Computed values

Compound & Symmetry & Theory & First-shell Ti bond distance (max.) [Å] \\
\hline
SrPbTi$_2$O$_6$ & Pmm2 & DFT (PBE) & 2.036 \\